First-principles data

[DD-RSH-CAM] cubic diamond (C), Si_i center (remark: a lower state may be missing; not converged with the cell's size; a charge may not be stable; this method missed its lab check): charge-state transition level (-1/-2) referenced to the VBM = 5.42 eV, charge-state transition level (-1/-2) under the CBM = 0.14 eV
[rev-vdW-DF2] single Mo vacancy in suspended monolayer 2H-MoS2 subjected to 2% equibiaxial tension (remark: such values missed their lab check): charge-state transition level (-1/-2) referenced to the VBM = 1.64 eV, charge-state transition level (-1/-2) under the CBM = -0.33 eV, vacuum-referenced (-1/-2) charge transition level = -4.42 eV
[DFT-HSE06] rock-salt MgO, Pt_Mg center, minimum-energy configuration at every charge state (remark: not checked against measurements): charge-state transition level (+1/0) referenced to the VBM = 3.31 eV, linear pressure coefficient of ε(+1/0) − E_VBM = 15 meV/GPa, pressure coefficient of the depth of the (+1/0) charge transition level below the conduction band edge = 50 meV/GPa
[DFT-r2SCAN] additional ruthenium atom in the amorphous Ta3N5 matrix, energetically preferred site of each cell, arithmetic mean over cells (remark: not checked against measurements; a learned potential made the glass): charge-state transition level (+4/+3) referenced to the VBM = 0.35 eV, charge-state transition level (+3/+2) referenced to the VBM = 0.66 eV